First-principles data

SiH3⁻ + F dissociation channel of electron attachment to an isolated SiH3F molecule
functional: PBE0-D3(BJ)//ωB97X-D3(BJ)
remark: not checked against measurements
thermochemical threshold energy at 0 K: 4.86 eV

the gas-phase ion-pair formation e⁻ + MoHCl2 → MoHCl⁺ (rearranged) + Cl⁻ + e⁻
functional: CCSD(T)//ωB97X-D3(BJ)
remark: not checked against measurements
thermochemical threshold energy at 0 K: 8.49 eV

CH3CH⁻ + F dissociation channel of electron attachment to an isolated CH3CHF molecule, parent molecule: 1-fluoroethyl radical
functional: CCSD(T)//ωB97X-D3(BJ)
remark: not checked against measurements
thermochemical threshold energy at 0 K: 4.80 eV

electron attachment to an isolated W(OH)4 molecule with dissociation into neutral W(OH)3 and the OH⁻ anion
functional: B2GP-PLYP-D3(BJ)//ωB97X-D3(BJ)
remark: not checked against measurements; a ground state's spin is unsure
thermochemical threshold energy at 0 K: 2.76 eV

gas-phase dissociative electron attachment e⁻ + LaMeCl2 → LaCl2⁻ + CH3
functional: CCSD(T)//ωB97X-D3(BJ)
remark: not checked against measurements
thermochemical threshold energy at 0 K: 1.30 eV

ReO⁻ + H dissociation channel of electron attachment to an isolated Re(O)H molecule
functional: r2SCAN-D4//ωB97X-D3(BJ)
remark: not checked against measurements; a ground state's spin is unsure
thermochemical threshold energy at 0 K: 1.88 eV

gas-phase dissociative electron attachment e⁻ + SiH(NMe2) → SiH + NMe2⁻
functional: CCSD(T)//ωB97X-D3(BJ)
remark: not checked against measurements
thermochemical threshold energy at 0 K: 3.60 eV

the gas-phase dissociative ionization e⁻ + CrI3 → CrI2 + I⁺ + 2 e⁻
functional: r2SCAN-D4//ωB97X-D3(BJ)
remark: not checked against measurements; includes a large, rough spin-orbit shift
thermochemical threshold energy at 0 K: 12.29 eV

electron-attachment-induced cleavage of vapor-phase WF(NH2) into neutral W(NH2) and the atomic fluorine anion
functional: CCSD(T)//ωB97X-D3(BJ)
remark: not checked against measurements; a ground state's spin is unsure
thermochemical threshold energy at 0 K: 2.64 eV

the gas-phase ion-pair formation e⁻ + SnF4(py) → SnF4⁻ + pyridine⁺ + e⁻, py: pyridine
functional: PBE0-D3(BJ)//ωB97X-D3(BJ)
remark: not checked against measurements
thermochemical threshold energy at 0 K: 7.74 eV

the gas-phase dissociative electron attachment e⁻ + TiCl3(NMe2) → TiCl2(NMe2) + Cl⁻
functional: r2SCAN-D4//ωB97X-D3(BJ)
remark: not checked against measurements
thermochemical threshold energy at 0 K: 0.81 eV

reaction Si(NCO)2(g) + e⁻ → Si(NCO)⁺(g) + NCO(g) + 2e⁻
functional: B2GP-PLYP-D3(BJ)//ωB97X-D3(BJ)
remark: not checked against measurements
thermochemical threshold energy at 0 K: 11.70 eV

gas-phase dissociative ionization e⁻ + BMe(AsH3) → BMe⁺ + AsH3 + 2 e⁻
functional: PBE0-D3(BJ)//ωB97X-D3(BJ)
remark: not checked against measurements; a ground state's spin is unsure
thermochemical threshold energy at 0 K: 8.70 eV

electron-attachment-induced cleavage of vapor-phase PtCl(CO)2 into neutral Pt(CO)2 and the atomic chlorine anion
functional: CCSD(T)//ωB97X-D3(BJ)
remark: not checked against measurements
thermochemical threshold energy at 0 K: -1.57 eV

the gas-phase dissociative ionization e⁻ + GeMe3(OMe) → GeMe2(OMe)⁺ + CH3 + 2 e⁻
functional: ωB97M-V//ωB97X-D3(BJ)
remark: not checked against measurements
thermochemical threshold energy at 0 K: 9.71 eV

gas-phase dissociative electron attachment e⁻ + GeH3(OMe) → GeH3⁻ + OCH3
functional: r2SCAN-D4//ωB97X-D3(BJ)
remark: not checked against measurements
thermochemical threshold energy at 0 K: 1.85 eV